Computed values

DFT (PBEsol) gives monoclinic GaB4As5 (space group #8) a formation energy of 0.0 eV per atom.

DFT (PBEsol) predicts that orthorhombic sodium silver sulfide NaAgS (space group #67) has a wavenumber of the lowest-lying optical phonon at the Brillouin zone centre (negative if imaginary) of 34.27 1/cm.

PET-MAD-S 1.6 (machine-learned potential) gives AsSAt (space group P21/m) (remark: doubtful: it relaxed to a cell whose proportions differ from the given one's by over 8%) a V/N of 34 Å^3/atom.

DFT (PBEsol) predicts that tetragonal LiIn2SbS2 (space group #119) has a bulk elastic modulus of 38 GPa.

PBEsol+SOC predicts that trigonal Ge5Si (space group #156) (+0.8% uniaxial strain parallel to [0001]) has a calculated energy gap of 0.2 eV.

r²SCAN+rVV10 predicts that monoclinic La-Cu-Ga compound LaCuGa (space group #12) has an average DOS within approximately ±0.2 eV of the Fermi level of 0.681 states/eV per atom.

GW (G0W0 from r²SCAN) predicts that NaIrS2 (space group R3m) has a calculated energy gap of 1.8 eV.

r2SCAN meta-GGA predicts that chalcopyrite ZnSnN2 (space group I-42d) (-0.5% biaxial strain in the (001) plane) has a V/N of 13 Å^3/atom.

HISS gives tetragonal Bi3S3O2 (space group #139) (-1.5% uniaxial strain parallel to [100]) a calculated lowest direct bandgap of 0.992 eV.

r2SCAN meta-GGA gives CuAgB2S2Se2 (space group C2) (-1.6% biaxial strain in the (010) plane) a V/N of 16 Å^3/atom.

PET-OMat-S (machine-learned potential) gives tetragonal ScGe2NbO8 (space group #119) a bulk elastic modulus of 188 GPa.

DFT-LDA gives hexagonal YSH (space group #187) a formation energy of -1.8 eV per atom.

HSE06 hybrid DFT gives RaCd2Sb2 (space group P-3m1) (on the lattice of RaCd2As2) a calculated lowest direct bandgap of 1.068 eV.

r²SCAN+D3(BJ) gives tetragonal K4H3F (space group #139) (6 GPa) a V/N of 17 Å^3/atom.

DFT (PBEsol) gives InGa3AlN5 (space group R3m) (+1.6% biaxial strain in the (0001) plane) (remark: without LO-TO splitting) a highest-frequency Γ mode without LO–TO splitting of 751 1/cm.

DFT (PBEsol) gives PtPd5GeSi2 (space group Amm2) a V/N of 14 Å^3/atom.